Computed values

Crystal & Space group & Case & Functional & Remark & Result \\
\hline
a-InGaZnO (In:Ga:Zn = 3:2:1) & - & O atom (bonded to 2 In and 1 Ga; 2.87 Å from the defect) at an O vacancy holding two H (charge 0; as two H on metals; the missing O was bonded to 2 In, 1 Ga and 1 Zn; nearest metals Zn at 1.7 Å, Ga at 2.0 Å, In at 2.8 Å, In at 2.8 Å and In at 3.2 Å) & LAK on r2SCAN geometries & such values missed their lab check; a learned potential made the glass; includes a lasting rearrangement of the glass & electric quadrupole coupling constant C_Q of the O-17 nucleus 3.50 MHz \\
tungsten cluster (n = 4) on a graphene support & - & lowest-energy flat-lying configuration & r2SCAN+rVV10 & - & shortest intracluster W–W distance 2.34 angstrom; min. distance to a surface carbon atom 2.21 angstrom; net atomic charge summed over the cluster, Bader method 1.46 e; total Hirshfeld spin moment of the cluster 0.3 μB; adhesion energy relative to the free cluster frozen in its supported geometry (positive = bound) 1.96 eV \\
a rearranged form of bare monoclinic ZrO2(001), after adsorbing 0.9 HF per nm² & - & 1.07 nm² cell & r2SCAN+rVV10 & - & valence-band maximum (VBM) of the upper half-slab on the absolute vacuum scale -7.52 eV; LUMO energy of the top half of the slab with respect to the vacuum level -3.06 eV \\
amorphous ternary oxide containing indium and gallium in a mole ratio of 2 to 1 & - & O atom (bonded to 3 In and 1 Ga; 2.59 Å from the defect) (the higher in coupling of 2 such) at an O vacancy holding two H (charge 0; as two H on metals; the missing O was bonded to 1 In and 2 Ga; nearest metals Ga at 1.9 Å, Ga at 2.0 Å, In at 2.5 Å, In at 3.1 Å and In at 3.3 Å) & r2SCAN & such values missed their lab check; a learned potential made the glass & electric quadrupole coupling constant C_Q of the O-17 nucleus 1.46 MHz; η$_Q$ 0.46 \\
Ca-substituted InSb (F-43m, 3.12% Ca occupancy on the In site, 4.5×10²⁰ cm⁻³) & - & periodically repeated neutral impurity, at the pure host's r2SCAN+rVV10 lattice constants, SOC not included & LAK on r2SCAN geometries & not checked against measurements & E$_V$ − E$_F$ 0.172 eV; depth of the Fermi level below the CBM 0.588 eV \\
bare Ru(0001) & - & gain peak (mostly the C-C stretch of CH bonded to two C and Ru) in the infrared difference spectrum (after less before, reacting groups only, field normal to the surface, 20 cm-1 line width) of the step RuCp2 → Ru(C5H5)* + C5H5*, 1.0 nm² cell & r2SCAN+rVV10 & such values missed their lab check in r2SCAN+rVV10; the product may have lower forms & vibrational frequency in the harmonic approximation 1127 cm^-1 \\
F-terminated m-HfO$_2$($\bar{1}$11) (18.3 F nm⁻²) & - & O atom (bonded to C and Si, and to Hf of the surface; one of 2 alike) of intact adsorbed Si(OEt)4, coverage 0.76 × 10¹⁴ cm⁻² & PBEsol ΔSCF on r2SCAN+rVV10 geometries & not checked against measurements; the surface is metastable, as it has a lower form; a bond of the surface opens & O 1s BE shift from O bonded to C and Si in TEOS vapor 2.31 eV \\
bilayer of H-MoSTe (Te-Mo-S from the bottom) on MoSe2 sliding from AbA BcB to AbA CaC stacking & - & stacking notation starts at the bottom, capitals mark anions, common in-plane lattice imposed on the layers & optB86b-vdW & not checked against measurements; sensitive to the choice of valence shells & E$_b$ per unit area between layers stacked AbA CaC 25.44 meV/Å^2; barrier height ΔE for sliding out of the AbA CaC registry 20.07 meV per unit cell; interlayer slip barrier per unit area from the AbA CaC-stacked structure 2.110 meV/Å^2; ΔE$_{slide}$ out of the AbA BcB stacking configuration 12.13 meV per unit cell; max. interlayer shear stress (initial stacking AbA CaC) 527 MPa \\
α-cristobalite SiO2(101) with 4.9 single silanols per nm² & - & reaction O-SiH2I* + O → O-SiHI* + OH (hydrogen abstraction by a radical; following O-H* + SiH2I2 → O-SiH2I* + HI; the grafted Si is bonded to one O of the surface), 1.63 nm² cell & r2SCAN+rVV10 & - & ZPE(separated products) − ZPE(separated reactants) -0.03 eV \\
Al(100) + 0.8 N/nm² (adsorbed on the bare surface) & - & lateral cell area of 1.27 nm² & r2SCAN+rVV10 & a rebuilt layer, which a real surface needn't reach & average Bader effective charge of introduced N bonded to 4 Al, at least one at a height exceeding 0.6 Å above that N -2.58 e; mean length of the bonds from added N to its Al neighbours (4 bonded, one or more over 0.6 Å higher than the N) 1.870 angstrom \\
the reaction TaCl5* → TaCl4* + Cl* on Al-terminated Al3Ta(110) precovered with 17.2 Al per nm² & - & 1.4 nm² cell & harmonic transition-state theory on optB88-vdW//rev-vdW-DF2 & the same calculation in rev-vdW-DF2 missed its lab check on clean surfaces' barriers; no saddle was found on the path; may be too fast, as any rise to the separated fragments isn't counted & log10 of the reactive uptake coefficient per gas-surface collision at T = 300 °C 0.0 \\
amorphous Ga-Zn oxide (Ga:Zn = 1:5) & - & Ga atom (bonded to 4 O; 3.80 Å from the defect) at an O vacancy (charge 0; the missing O was bonded to 1 Ga and 2 Zn; nearest metals Zn at 1.6 Å, Zn at 1.6 Å, Ga at 1.6 Å, Zn at 3.2 Å and Zn at 3.4 Å) & HSE06 on r2SCAN geometries & such values missed their lab check; a learned potential made the glass & C_Q (e²qQ/h) of ⁷¹Ga 10.3 MHz \\
amorphous Ga-Zn oxide (Ga:Zn = 1:2) & - & Zn atom (bonded to 4 O; 3.54 Å from the defect) at an O vacancy (charge 0; the missing O was bonded to 1 Ga and 3 Zn; nearest metals Zn at 1.7 Å, Zn at 1.8 Å, Zn at 1.9 Å, Ga at 3.0 Å and Zn at 3.2 Å) & r2SCAN & such values missed their lab check; a learned potential made the glass; includes a lasting rearrangement of the glass & C_Q(⁶⁷Zn) -41.3 MHz; η$_Q$ 0.69 \\
amorphous-phase In$_2$O$_3$ & - & O atom (bonded to 4 In; 3.62 Å from the defect) at interstitial H (charge -1; as a hydroxyl; nearest metals In at 2.5 Å, In at 2.7 Å, In at 2.8 Å, In at 2.9 Å and In at 2.9 Å) & r2SCAN & such values missed their lab check; a learned potential made the glass; it may ionize in a larger cell; metals trap two of the electrons, and in HSE06 such forms are almost never as stable as charge +1; includes a lasting rearrangement of the glass & electric quadrupole coupling constant C_Q of the O-17 nucleus 2.02 MHz; η$_Q$ 0.62 \\
Sc-Mo co-doped m-HfO$_2$ (P21/c), 12.5 cat% Sc and 6.25 cat% Mo & - & cell and ions relaxed to zero stress, single Hf$_{26}$Sc$_4$Mo$_2$O$_{64}$ SQS cell & PBEsol & - & mean strain-clamped static permittivity, electronic plus ionic 20.0; smallest principal component of the clamped static dielectric tensor 16.1; intermediate principal static dielectric constant at constant strain 20.7; greatest principal value of the static relative permittivity tensor at zero strain change 23.3 \\
TS for inward diffusion of N into the stepped Rh(211) surface & - & N coverage 1.4 atoms/nm², between the most stable surface site and the most stable subsurface site up to 2.15 Å deep & rev-vdW-DF2 & - & maximum host-atom displacement 0.89 angstrom; elastic energy of the host crystal 1.33 eV \\
vapor-phase conversion of WBr5 and GeH4 into WHBr4 and GeH3Br by exchange of ligands & - & - & ωB97X-D3(BJ) & - & r(W–H) for the bond formed in the first product 1.67 angstrom; W–H Mayer bond order in the first product (new bond) 0.91; charge on W in the first product from Hirshfeld population analysis 0.38 e; new Ge–Br bond length in the second product 2.30 angstrom; Mayer bond order of the second product's new germanium–bromine bond 1.01; Ge Hirshfeld charge (product 2) 0.30 e \\
amorphous ternary oxide containing indium and gallium in a mole ratio of 3 to 1 & - & O atom (of those within 4 Å) whose 1s level changes most at an O vacancy (charge 0) & r2SCAN with a full core hole & such values missed their lab check; a learned potential made the glass; some sites may ionize in a larger cell; some sites aren't minima in HSE06; some sites include a lasting rearrangement of the glass & mean O K-edge centroid energy for O bonded to 4 In (5 sites, 528–548 eV window, 1 eV broadening, calibrated against the experimental ZnO peak) 538.00 eV; centroid of the O K-edge X-ray absorption spectrum from 528 to 548 eV, broadened by 1 eV, aligned to the experimental peak of ZnO and averaged over the 3 O sites coordinated by 1 In and 2 Ga 538.89 eV; mean change in the oxygen K-edge X-ray absorption onset energy of the same atom on introducing the defect (28 sites) -0.31 eV; change in onset energy of an atom's O K-edge absorption on introducing the defect, lowest of 28 sites -0.88 eV; O K-edge absorption onset shift relative to the same atom without the defect, maximum over 28 sites 0.65 eV; O K-edge NEXAFS onset shift scatter (1σ, N = 28 sites) 0.34 eV \\
reaction Al(N(CH3)2)3* + Ni(tmeda)Cl2* → Al(N(CH3)2)3Cl* + Ni(tmeda)Cl* on Al-terminated Ni2Al3(10-11) & - & tmeda: tetramethylethylenediamine & harmonic transition-state theory on RPBE//rev-vdW-DF2 & only an estimate, as no saddle converged & log10(k$_f$/s⁻¹) at 200 °C, per site at unit coverages -41.9; log10(k$_f$/s⁻¹) at 300 °C, per site at unit coverages -32.6; log10(k$_f$/s⁻¹) at 400 °C, per site at unit coverages -26.1; log10 of the backward rate constant in site⁻¹ s⁻¹ at 300 °C and unit coverages -29.6 \\
zinc-blende cadmium(II) telluride & F$\bar{4}$3m, #216 & defect pair of P incorporated on the Te sublattice and a H interstitial defect ($\mathrm{P_{Te}}$–$\mathrm{H_{i}}$), ground-state configuration in each charge state & DD-r2SCAN & not checked against measurements & P$_{min}$ (q = 0), lowest principal value of the elastic dipole tensor P$_{ij}$ (P > 0 for expansion) -1.5 eV; intermediate eigenvalue of the elastic dipole tensor in charge state 0 (positive for lattice expansion) -1.5 eV; highest principal component of the elastic dipole tensor, P$_{max}$ (charge state 0, positive for expansion of the host) -0.3 eV \\
the second transition state in the aqueous cleavage of the Si-O bond of Si(OSiH3)F2-OSiH3 (a cluster model of SiO2) by OH⁻ & - & 2 further explicit waters, etchant at 1 mol/L, associative path; at this point: Si-O breaks & B3LYP-D4/C-PCM & - & Si–O(leaving group) distance 2.547 angstrom; imaginary frequency magnitude 82 cm^-1 \\
a-InGaZnO (In:Ga:Zn = 1:4:1) & - & O vacancy with one H 2.3 Å away (charge 0; as H on metal; the missing O was bonded to 1 In and 2 Ga; the metals nearest to the vacant site are Ga at 1.7 Å, Ga at 2.0 Å, In at 2.2 Å, Zn at 3.1 Å and Ga at 3.2 Å) & HSE06 on r2SCAN geometries & not checked against measurements; a learned potential made the glass; this form is never the stable one in HSE06 & rms EPR linewidth ΔB$_{rms}$ (whole pattern, In, Ga and H hyperfine structure) 122.8 mT; square root of the second central moment of the full EPR spectrum due to In, Ga and H hyperfine interactions without the nucleus contributing most 22.7 mT; spin participation ratio (as a fraction of a cell of about 170 atoms) 0.024 \\
A-type lanthanum sesquioxide & - & defect pair of Ge incorporated on the La sublattice and interstitial O ($\mathrm{Ge_{La}}$–$\mathrm{O_{i}}$), charge -1, C1 but nearly Cs symmetry, local vibrational mode: the 2nd highest of 5, mostly of atoms other than the defect's O & PBEsol at r2SCAN's lattice & its lab check passed, but had no case like this; the structure may be metastable in r2SCAN; the structure changed as it relaxed & vibrational frequency in the harmonic approximation 645 cm^-1 \\
H$_2$ on the Al/Ir-terminated (110) surface of IrAl at an initial I coverage of 4.9 atoms nm⁻² & - & simulation cell of 1.02 nm² in the surface plane & rev-vdW-DF2 & it may split as it lands & H–H bond length in the adsorbate 0.75 angstrom \\